Crystal  System  Functional  Remark  Result
gas-phase formation of TiCl3I and HCl from TiCl4 and HI by protonolysis  -  ωB97M-V//ωB97X-D3(BJ)  this method missed its lab check on activation energies  enthalpy barrier at 298 K with respect to the free reactants on the singlet potential energy surface 72.8 kJ mol⁻¹
gas-phase reaction SiI3OC(CH3)(CHC(CH3)(O)) → CH3C(O)CHCCH2 + SiI3OH  -  CCSD(T)//PBE0-D3(BJ)  the same calculation in ωB97M-V missed its lab check on main-group barriers  activation enthalpy of an individual reaction step at 298 K 305.3 kJ mol⁻¹
gas-phase reaction SiF2(CH3)2 → SiF2CH2 + CH4  -  r2SCAN-D4//PBE0-D3(BJ)  the same calculation in ωB97M-V missed its lab check on main-group barriers  activation enthalpy of an individual reaction step at 298 K 366.6 kJ mol⁻¹
gas-phase reaction AlH2(NiPr2) → AlH2(NHiPr) + propene  -  ωB97M-V//PBE0-D3(BJ)  not checked against measurements  single-step barrier height in enthalpy at 298 K 290.2 kJ mol⁻¹; activation Gibbs energy ΔG‡ at 298 K and 1 bar for a single step 289 kJ mol⁻¹; activation Gibbs energy ΔG‡ at 500 K and 1 bar for a single step 289 kJ mol⁻¹; activation Gibbs energy ΔG‡ at 700 K and 1 bar for a single step 288 kJ mol⁻¹
gas-phase reaction HfCp2Cl2 + SiH(NH2)3 → HfHCpCl2 + Si(NH2)3(cyclo[CHCHCHCHCH])  second reactant: a molecular model of a hydride on nitride; surface modeled: silicon nitride  r2SCAN-D4//ωB97X-D3(BJ)  not checked against measurements  enthalpy barrier at 298 K with respect to the free reactants on the singlet potential energy surface 152.4 kJ mol⁻¹
gas-phase reaction B(OtBu)3 + NH3 → B(NH2)(OtBu)2 + tBuOH  -  ωB97M-V//PBE0-D3(BJ)  not checked against measurements; the barrier from the reactants' complex may be much higher  Δ‡H (one step, 298 K, from separated reactants) 112.2 kJ mol⁻¹; one-step Gibbs free energy barrier at 298 K and 1 bar relative to the separated reactants 159 kJ mol⁻¹; one-step Gibbs free energy barrier at 500 K and 1 bar relative to the separated reactants 191 kJ mol⁻¹; one-step Gibbs free energy barrier at 700 K and 1 bar relative to the separated reactants 222 kJ mol⁻¹
the gas-phase reaction TiCl3(NMe2) → TiHCl3 + MeN=CH2  -  ωB97M-V//PBE0-D3(BJ)  not checked against measurements; the saddle lies below the separated products  single-step barrier height in enthalpy at 298 K 208.0 kJ mol⁻¹; activation Gibbs energy ΔG‡ at 298 K and 1 bar for a single step 210 kJ mol⁻¹; activation Gibbs energy ΔG‡ at 500 K and 1 bar for a single step 211 kJ mol⁻¹; activation Gibbs energy ΔG‡ at 700 K and 1 bar for a single step 212 kJ mol⁻¹
gas-phase reaction CH3CH2OH + Si(OCH3)(OSiH3)3 → CH3OH + Si(OSiH3)3(OCH2CH3)  second reactant: a molecular model of a methoxy group; surface modeled: silica  r2SCAN-D4//ωB97X-D3(BJ)  not checked against measurements  enthalpy barrier at 298 K with respect to the free reactants on the singlet potential energy surface 60.3 kJ mol⁻¹
gas-phase reaction Al(C2H5)2(dmap) → AlH(C2H5)(dmap) + C2H4  dmap: 1-dimethylamino-2-propoxide  PBE0-D3(BJ)  the same calculation in ωB97M-V missed its lab check on main-group barriers  activation enthalpy of an individual reaction step at 298 K 197.0 kJ mol⁻¹; single-step activation entropy at 298 K and 1 bar -9 J/(mol K)
gas-phase reaction CH3NHCN → CH2NCN + H2  -  rev-vdW-DF2//PBE0-D3(BJ)  the same calculation in ωB97M-V missed its lab check on main-group barriers  activation enthalpy of an individual reaction step at 298 K 359.5 kJ mol⁻¹
gas-phase reaction SnMe3(OMe) → SnHMe3 + HCHO  -  r2SCAN-D4//PBE0-D3(BJ)  not checked against measurements  single-step barrier height in enthalpy at 298 K 196.9 kJ mol⁻¹
gas-phase reaction AlH2(NEtMe) → AlH2(NHMe) + C2H4  -  ωB97M(2)//PBE0-D3(BJ)  not checked against measurements  single-step barrier height in enthalpy at 298 K 314.9 kJ mol⁻¹
gas-phase reaction Ru(hfac)3 + H2O → Ru(OH)(hfac)2 + Hhfac  hfac: hexafluoroacetylacetonato  ωB97M-V//PBE0-D3(BJ)  not checked against measurements; the saddle lies below the separated products; a lower saddle may have been missed; the barrier from the reactants' complex may be much higher  Δ‡H (one step, 298 K, from separated reactants) 98.5 kJ mol⁻¹; one-step Gibbs free energy barrier at 298 K and 1 bar relative to the separated reactants 140 kJ mol⁻¹; one-step Gibbs free energy barrier at 500 K and 1 bar relative to the separated reactants 170 kJ mol⁻¹; one-step Gibbs free energy barrier at 700 K and 1 bar relative to the separated reactants 200 kJ mol⁻¹
gas-phase silylation Si(CH3)3(N(CH3)2) + SiH4 → CH3Si(CH3)2SiH3 + HN(CH3)2  -  PBE0-D3(BJ)//ωB97X-D3(BJ)  not checked against measurements  enthalpy barrier at 298 K with respect to the free reactants on the singlet potential energy surface 168.2 kJ mol⁻¹
oxidative addition reaction Ni(CO)3 + SiH2Cl2 → Ni(SiH2Cl)Cl(CO)3 in the gas phase  -  ωB97M-V//ωB97X-D3(BJ)  this method missed its lab check on activation energies  enthalpy barrier at 298 K with respect to the free reactants on the singlet potential energy surface 103.6 kJ mol⁻¹
gas-phase reaction Ti(NMe2)(OMe)3 → TiH(OMe)3 + MeN=CH2  -  PBE0-D3(BJ)  not checked against measurements; the saddle lies below the separated products  single-step barrier height in enthalpy at 298 K 194.9 kJ mol⁻¹; single-step entropy of activation, ΔS‡, at 298 K and 1 bar -20 J/(mol K)
the gas-phase reaction HfCl3(NEt2) → HfHCl3 + EtN=CHMe  -  ωB97M(2)//PBE0-D3(BJ)  not checked against measurements; the saddle lies below the separated products  single-step barrier height in enthalpy at 298 K 172.2 kJ mol⁻¹
gas-phase reaction TiCp(NMe2)3 + HF → TiF(NMe2)3 + CpH  -  PBE0-D3(BJ)  not checked against measurements; the barrier from the reactants' complex may be much higher  Δ‡H (one step, 298 K, from separated reactants) 37.3 kJ mol⁻¹; ΔS^‡ of the elementary step at 298 K and 1 bar, vs. separated reactants -149 J/(mol K)
protolysis reaction NbCl5(g) + CH3CH(CH3)OH(g) → Nb(CH3CH(CH3)O)Cl4(g) + HCl(g)  -  PW6B95-D3(BJ)//ωB97X-D3(BJ)  the same calculation in ωB97M-V missed its lab check on activation energies  enthalpy barrier at 298 K with respect to the free reactants on the singlet potential energy surface -10.0 kJ mol⁻¹
bimolecular gas-phase addition step SiH2Cl2 + WO2Cl2 → WO(SiH2ClO)Cl3  -  CCSD(T)//ωB97X-D3(BJ)  not checked against measurements; its basis overbinds saddles with such heavy atoms, so the barrier is probably too low  enthalpy barrier at 298 K with respect to the free reactants on the singlet potential energy surface 51.6 kJ mol⁻¹
gas-phase reaction MoEt6 → MoHEt5 + C2H4  -  r2SCAN-D4//PBE0-D3(BJ)  not checked against measurements  single-step barrier height in enthalpy at 298 K 92.4 kJ mol⁻¹
the gas-phase reaction SiCl3(NEtMe) → SiCl3(NHMe) + C2H4  -  ωB97M-V//PBE0-D3(BJ)  not checked against measurements  single-step barrier height in enthalpy at 298 K 305.9 kJ mol⁻¹; activation Gibbs energy ΔG‡ at 298 K and 1 bar for a single step 306 kJ mol⁻¹; activation Gibbs energy ΔG‡ at 500 K and 1 bar for a single step 305 kJ mol⁻¹; activation Gibbs energy ΔG‡ at 700 K and 1 bar for a single step 304 kJ mol⁻¹
gas-phase reaction Si(CH3)3(NHSi(CH3)3) + Si(OH)3(Si(OH)3) → Si(CH3)3(Si(OH)3) + Si(CH3)3(NHSi(OH)3)  second reactant: a molecular model of an oxygen vacancy, which is an Si-Si bond; surface modeled: silica  PBE0-D3(BJ)//ωB97X-D3(BJ)  not checked against measurements  enthalpy barrier at 298 K with respect to the free reactants on the singlet potential energy surface 105.3 kJ mol⁻¹
gas-phase reaction Nb(NtBu)(NEt2)3 + H2O → Nb(NtBu)(NEt2)2(OH) + HNEt2  -  ωB97M(2)//PBE0-D3(BJ)  not checked against measurements; the reactants first form a complex; the barrier from the reactants' complex may be much higher  Δ‡H (one step, 298 K, from separated reactants) -8.7 kJ mol⁻¹